Computed values

amorphous HfO2 with 6.7 OH per nm², reaction O-H* + HfCp2Me2 → O-Hf(C5H5)2Me* + CH4 (HfCp2Me2 = bis(cyclopentadienyl)dimethylhafnium) at a full inhibitor layer of acetic acid (bound by AcOH + OH* → C2H3O2* + H2O; 6.7 per nm²), less one molecule per cell,, 1.19 nm² cell, gas at 10 Pa; transition-state theory on ωB97M-V//r2SCAN+rVV10 (remark: not checked against measurements; a surface atom is drawn up, over an unknown barrier; an unconfirmed saddle; one patch of a glass that a learned potential made; with estimated vibrations); activation energy for reaction out of the adsorbed state from the Arrhenius equation at 250 °C: 1.40 eV; log10 of the forward rate constant from the adsorbed state (s⁻¹) at 250 °C: -1.9; log10(k_−1/s⁻¹) for the reverse step at 250 °C: -11.4; log10 of the reactive uptake coefficient at 250 °C: -12.6
the reaction MoO2Cl2* + H* → MoO2Cl* + HCl* on Mo/Si-terminated tetragonal MoSi2(110); r2SCAN+rVV10//rev-vdW-DF2 (remark: this method puts whole depositions too far uphill); ΔE of reaction with adsorbates at infinite separation: 1.31 eV
H-covered Si(001)-2×1, strained by +3.0% in its plane, reaction Si3H8(g) + H* → SiH3* + Si2H6(g) (exchange with a surface group; the molecule's Si atom gives one of its own H atoms to the leaving group, and takes the surface's) at a surface Si atom, 2.51 nm² cell; HSE06-D3(BJ)//r2SCAN+rVV10 (remark: not checked against measurements); E_ads of the unreacted molecule (negative = bound): -0.68 eV; reaction energy with both reactants and products at infinite separation: -0.32 eV; energy of the adsorbed products relative to the separated reactants, before desorption: -0.69 eV; desorption energy of the gaseous product: 0.37 eV
bare Ru(0001) surface, HfCl4 adsorbed on a full inhibitor layer of benzaldehyde (bound by benzaldehyde → C7H5O* + ½ H2; 2.5 per nm²), surface cell area 1.57 nm²; rev-vdW-DF2//r2SCAN+rVV10 (remark: not checked against measurements; the inhibitors move aside, over an unknown barrier); adsorption energy of the intact molecule, negative when bound: -1.03 eV
gas-phase dissociative electron attachment e⁻ + SeEtCl → SeCl⁻ + C2H5; B2GP-PLYP-D3(BJ)//ωB97X-D3(BJ) (remark: not checked against measurements); reaction threshold energy from thermochemistry at 0 K: 0.17 eV
carbon [Fd-3m], C recoil, [-1 -0.52 -0.09] recoil in a 184-atom cell at 0 K, 4-fold C coordination, launched 43° from the vector to a bonded neighbour, initial line of flight passing 0.8 Å from the C atom 2.4 Å ahead; r2SCAN molecular dynamics (remark: not checked against measurements; from the kinematics of one head-on collision with a free atom); minimum incident H ion energy to transfer the threshold displacement energy (any surviving defect): 131 eV; minimum incident He ion energy to transfer the threshold displacement energy (any surviving defect): 49.9 eV; minimum incident B ion energy to transfer the threshold displacement energy (any surviving defect): 37.5 eV; minimum incident F ion energy to transfer the threshold displacement energy (any surviving defect): 39.4 eV; minimum incident Ar ion energy to transfer the threshold displacement energy (any surviving defect): 52.6 eV; minimum incident As ion energy to transfer the threshold displacement energy (any surviving defect): 78.5 eV
InGaZnO4 [P2/m], vacancy of Zn next to a vacancy of Zn, Ga and Zn ordered in rows, charge -1, spin 1/2, about C1 symmetry, nucleus: In with 5 O at 2.09 to 2.18 Å, 3.23 Å from the atom with the most spin; HSE06 hybrid DFT; NQCC of ¹¹⁵In: 273 MHz; EFG asymmetry parameter η: 0.57; Voronoi spin population of the atom: 0.002 electrons
2H-molybdenum disulfide [P63/mmc], interstitial H (H_i), 2H polytype, at the measured lattice, charge -1, Cs symmetry, atom: the defect's H, with 1 S as neighbours; r2SCAN meta-GGA; Einstein frequency along the stiffest axis (all other atoms fixed): 1789 cm^-1; middle principal Einstein frequency of the atom with the rest of the lattice held fixed: 765 cm^-1; lowest principal Einstein frequency of the atom with the rest of the lattice held fixed: 647 cm^-1
gas-phase dissociation MoCp(OMe)2 → MoCp(OMe) + OCH3; ωB97M-V//ωB97X-D3(BJ) (remark: not checked against measurements); 0 K bond dissociation energy: 3.26 eV
Er-substituted rutile TiO2 (8-f.u. supercell, 2 Er_Ti, 1 oxygen vacancy), lowest-energy config. found, stress = 0, s.g. Imm2; r2SCAN+rVV10 (remark: not checked against measurements); average Ti–ligand bond length: 1.906 Å; shortest Ti–ligand distance: 1.764 Å; effective CN of Ti atoms: 4.9; maximum Ti displacement from the ideal position: 0.44 Å; average Er–ligand bond length: 2.212 Å; shortest Er–ligand distance: 2.179 Å
a shorted capacitor of wurtzite AlN (0001) between WSi2(110) electrodes, 8 cation planes thick, tetragonal WSi2 strained to fit the film, abrupt single-domain model, at the interface that the polarization points toward; r2SCAN+rVV10 (remark: not checked against measurements; an electrode reconstructed); height of the first electrode layer above the film's outermost cations: 2.52 Å; interface-plane rumpling on the electrode side: 0.30 Å; Bader charge per unit area of the electrode half nearer the interface: -5.17 e/nm²; mean Bader charge on the outermost nitrogen atoms of the film: -2.39 e; max. height of film N above the film's terminating cation layer: -0.55 Å
single gas-phase pair of neutral Ar and Ge atoms, b = 0 trajectory on the lowest electronic state found, as a function of relative translational energy; scalar-relativistic r2SCAN (remark: not checked against measurements); minimum approach distance at an energy of 1 eV: 2.132 Å; minimum approach distance at an energy of 3 eV: 1.873 Å; minimum approach distance at an energy of 10 eV: 1.573 Å; minimum approach distance at an energy of 30 eV: 1.300 Å; minimum approach distance at an energy of 100 eV: 0.999 Å; minimum approach distance at an energy of 300 eV: 0.735 Å
Si3Ge (P-4m2) with As on 4.17% of the Si sites (1.5×10²¹ cm⁻³), ordered alloy, periodic array of neutral dopants, site beside 2 Si and 2 Ge, at the undoped r2SCAN lattice, site symmetry mm2, no spin-orbit coupling; r2SCAN meta-GGA (remark: the same calculation in HSE06 missed its lab check; another form is close in energy, and other methods may prefer it; the sampled k-points may miss some valleys); m*_opt (undoped host + jellium, same electron concentration): 0.461 m_0; unscreened Drude plasma energy with the dopants replaced by jellium at the same free-electron density: 2.12 eV
the reaction Zn(C2H5)* → Zn* + C2H5* on Mo(110); rev-vdW-DF2; Zn-C bond length in the transition state (breaking bond): 2.28 Å; absolute value of the transition-state imaginary frequency, frozen slab: 74 cm^-1; Bader charge on the adsorbate in the transition state (net): -0.40 e; zero-point energy contribution to the forward activation barrier: -0.07 eV
single gas-phase pair of neutral He and Cl atoms, lowest-lying state found, measured from the free-atom dissociation limit; scalar-relativistic MP2 (remark: not checked against measurements); two-body interaction energy at 1.2 Å separation: 6.185 eV; two-body interaction energy at 1.3 Å separation: 4.432 eV; two-body interaction energy at 1.4 Å separation: 3.169 eV; two-body interaction energy at 1.5 Å separation: 2.257 eV; two-body interaction energy at 1.6 Å separation: 1.598 eV; two-body interaction energy at 1.8 Å separation: 0.782 eV
amorphous ternary oxide containing indium and zinc in a mole ratio of 1 to 3, In atom (bonded to 4 O; to 5 O without the defect; 2.45 Å from the defect) at an O vacancy (charge +2; the missing O was bonded to 4 In; nearest metals In at 2.2 Å, In at 2.5 Å, In at 2.6 Å, In at 2.6 Å and Zn at 2.9 Å); r2SCAN meta-GGA (remark: not checked against measurements; a learned potential made the glass; without the cell's charged background, about 0.2 eV higher per unit of positive charge; with the core hole its sign may differ); initial-state chemical shift of the In 1s binding energy from its mean in the defect-free film: 0.63 eV; initial-state In 1s core-level binding energy shift relative to the same atom in the defect-free structure: 0.41 eV
(O2)_i in a-InGaO (In:Ga = 1:5), site beside a cavity, triplet O2 when q = 0, no metal–O bond at either end; DD-PBE0 (remark: a learned potential made the glass; not checked against measurements, and a related check on crystals missed; one site in one model); (0/1−) defect level below the bottom of the conduction band: 1.56 eV
amorphous In-Ga-Zn oxide (In:Ga:Zn = 2:1:1), Ga atom (bonded to 4 O; 3.01 Å from the defect) at interstitial H (charge -1; as H on metal; nearest metals Zn at 1.7 Å, Zn at 1.7 Å, In at 2.5 Å, Ga at 3.0 Å and Zn at 3.2 Å); LAK on r2SCAN geometries (remark: such values missed their lab check; a learned potential made the glass; usually not the lowest form at this charge); ⁷¹Ga quadrupolar coupling constant C_Q: 24.8 MHz
one Re atom on free-standing graphene with a six-atom hole (one ring) whose 6 rim atoms are replaced by N; HSE06+rVV10 on r2SCAN+rVV10 geometries (remark: the same calculation in r2SCAN+rVV10 missed its lab check); energy at the most stable site relative to an adatom on the pristine sheet: -3.91 eV
anatase (TiO2)_8 containing 4 substitutional Ce at Ti positions, one quasirandom arrangement, vanishing stress tensor, sp. gr. P21; GGA-PBEsol (remark: not checked against measurements; the anatase cell is probably only metastable; the anatase cell is partly reconstructed); lowest optical phonon frequency at q = 0 (24-atom cell, no non-analytic correction): 39 cm^-1; maximum optical phonon frequency at Γ (24-atom cell, LO–TO splitting neglected): 825 cm^-1
Ge–Si bond cleavage in GeHF2-SiH3 (a cluster model of SiGe) by OH⁻ in aqueous solution, explicit solvation by 3 further H2O, 1 mol dm⁻³ etchant, by an associative mechanism; DLPNO-CCSD(T)/CBS//B3LYP-D4 plus ωB97M-V/SMD solvation (remark: this method missed its lab check); G_rel of the reactant complex (RC) at 25 °C, with the infinitely separated reactants set to zero: 35.1 kJ mol⁻¹; G(first intermediate, adduct) − G(separated reactants) at 25 °C: -42.1 kJ mol⁻¹; free energy of intermediate 2, with the bond cleaved and a new group on the centre, relative to the isolated reactants at 25 °C: 82.2 kJ mol⁻¹; relative free energy of the product complex (PC) at 25 °C, with the sum of the isolated reactants set to zero: -72.5 kJ mol⁻¹
Ir(111), with a quarter layer of O in fcc hollows (2×2), Si atom (bonded to O and 3 C) of intact adsorbed SiMe3(OMe), coverage 0.98 per nm²; r2SCAN+rVV10 (remark: a bond of the surface opens); d_Si-O: 1.70 Å; shortest Si-C bond distance: 1.85 Å; longest Si–C bond: 1.87 Å; perpendicular height above the outermost heavy atom of the adsorbate-free substrate: 2.3 Å
α-cristobalite SiO2(101) with 4.9 single silanols per nm², reaction O-Hf(OEt)3* → O-Hf(OH)(OEt)2* + CH2=CH2 (alkene elimination; following O-H* + Hf(OEt)4 → O-Hf(OEt)3* + EtOH; the grafted Hf is bonded to one O and one OH of the surface), 1.63 nm² cell; ωB97M-V//r2SCAN+rVV10 (remark: not checked against measurements); energy of reaction to the separated products: 0.85 eV; reaction energy including product desorption, at the best site found: 0.80 eV; ΔE_rxn (adsorbed products, before desorption): 0.53 eV; desorption energy of the gaseous product: 0.32 eV
one Fe atom on free-standing pristine monolayer GaSe, where it lands, in a periodic sheet of 64 atoms; r2SCAN+rVV10; highest occupied molecular orbital (HOMO) energy with respect to the vacuum on the atom's side of the sheet: -4.06 eV; E_LUMO vs. vacuum level on the side with the atom: -3.57 eV
aqueous speciation reaction [Si(OH)4] + C2H6O2 = [Si(C2H5O2)(OH)3] + H2O, ligand, in any protonation state: ethylene glycol; ωB97M-V/C-PCM//B3LYP-D4 with no outer waters (remark: not checked against measurements, and ωB97M-V/SMD's mean absolute error on binding constants is 8.1 log units); log K at 25 °C: -1.4
amorphous SiOₓ with x = 1.75 (modelled as Si40O70), reaction Si-O + NH3 → Si-NH2 + H-O of one molecule with one Si-O bond, at one 1.63 Å bond picked as typical, with the attacked Si bonded to 3 O and 1 Si, and the leaving O to 2 Si at an angle of 147° to the bond; PBE0-D3(BJ) on r2SCAN+rVV10 geometries (remark: not checked against measurements; the glass is a bond-switching model; other bonds change too); ΔE(free molecule + empty glass → pre-reaction complex): -0.09 eV
diamond-cubic germanium [Fd-3m], vacancy–O defect pair (V_Ge–O_i), at the measured lattice, charge -1, spin 1/2, about Cs symmetry, nucleus: Ge with 4 Ge at 2.45 to 2.48 Å, 6.5 Å from the atom with the most spin; HSE06 hybrid DFT (remark: probably depends on the cell's size; sensitive to the k-mesh; the isotropic part lacks core polarization); ⁷³Ge isotropic HF parameter a: -13.3 MHz; uniaxial part (A∥ − A_iso)/2 of the Ge-73 hyperfine tensor: -0.62 MHz
gas-phase ion-pair formation e⁻ + SnMeCl → SnCl⁺ + CH3⁻ + e⁻; r2SCAN-D4//ωB97X-D3(BJ) (remark: not checked against measurements); reaction threshold energy from thermochemistry at 0 K: 9.55 eV
wurtzite Al0.75Sc0.25N alloyed with Ca and Si at 4.17% and 4.17% of the cation sites, respectively, σ = 0, single SQS configuration, Al32Sc12Si2Ca2N48; r2SCAN+rVV10 (remark: this method missed its lab check); ε∞ perpendicular to c: 4.86; ε∞ parallel to c: 5.05
amorphous ternary oxide containing gallium and zinc in a mole ratio of 1 to 5, O atom (bonded to 2 Ga and 2 Zn; 3.12 Å from the defect) at an O vacancy (charge 0; the missing O was bonded to 4 Zn; nearest metals Zn at 1.6 Å, Zn at 1.7 Å, Zn at 1.7 Å, Zn at 1.9 Å and Zn at 3.7 Å); HSE06 on r2SCAN geometries (remark: such values missed their lab check; a learned potential made the glass); C_Q (e²qQ/h) of ¹⁷O: 2.41 MHz
gas-phase electron-impact dissociative ionization IrCl(PF3)2 + e⁻ → PF3⁺ + IrCl(PF3) + 2e⁻; ωB97M-V//ωB97X-D3(BJ) (remark: not checked against measurements; includes a large, rough spin-orbit shift); reaction threshold energy from thermochemistry at 0 K: 13.73 eV
electron-impact cracking of CF2ClBr gas to CF2Br⁺ + Cl + 2e⁻; ωB97M-V//ωB97X-D3(BJ); reaction threshold energy from thermochemistry at 0 K: 11.75 eV